{"formula": "Ta2MoCo9", "sg": "R3m", "xc": "r²SCAN", "density of states N(E) averaged over approximately EF ± 0.4 eV [states/eV per atom]": 0.844}
{"formula": "B20 chromium monogermanide", "sg": "P213", "case": "tetrahedral spin order", "xc": "r²SCAN", "remark": "doubtful", "average volume per atom [Å³/atom]": 14.5}
{"formula": "TiTaFeCo", "sg": "F-43m", "xc": "mBEEF", "average volume per atom [Å³/atom]": 13.6}
{"formula": "YPt3Ge", "sg": "P4mm", "xc": "HSE06", "incompressibility [GPa]": 135}
{"formula": "Rb2Cd2PBi", "sg": "P4mm", "xc": "PET-MAD-S 1.6 (machine-learned potential)", "average volume per atom [Å³/atom]": 31.7}
{"formula": "SrPd5Ge2", "sg": "Immm", "case": "(001)-plane biaxial strain: +3.6%", "xc": "r²SCAN", "length of lattice vector a [Å]": 4.124, "unit cell dimension b [Å]": 7.446, "c [Å]": 9.665, "mass per unit volume [g/cm3]": 8.560, "avg. NN distance rNN [Å]": 2.549, "shortest Sr–X distance (X in the first shell) [Å]": 3.193}
{"formula": "C5H5Cl3Ti", "sg": "P21/m", "case": "P = 2 GPa", "xc": "rVV10", "remark": "doubtful", "hole conductivity effective mass (directional harmonic mean) [m0]": 3.880}
{"formula": "Ba2NiP2", "sg": "I4/mmm", "case": "P = 1 GPa", "xc": "PBEsol", "net magnetization [μB per atom]": 0.14}
{"formula": "Sb4Te4Se3S", "sg": "P1", "case": "uniaxially strained by -3% along [010]", "xc": "PBEsol", "energy relative to the unstrained structure [meV per atom]": 2.710, "uniaxial stress σ (positive in tension) [GPa]": -0.846}
{"formula": "CrAl12", "sg": "Im-3", "xc": "SevenNet-l3i5 (machine-learned potential)", "formation energy from the elements [eV per atom]": -0.11}
{"formula": "ZrMo3", "sg": "Fm-3m", "xc": "PET-OMat-S (machine-learned potential)", "longitudinal wave speed cL in a polycrystal [km/s]": 5.414, "polycrystalline transverse sound velocity [km/s]": 2.504, "elastic Debye temperature θD [K]": 326.9}
{"formula": "MgZnMo2P4", "sg": "P-3m1", "xc": "PBEsol", "formation energy from the elements [eV per atom]": -0.45}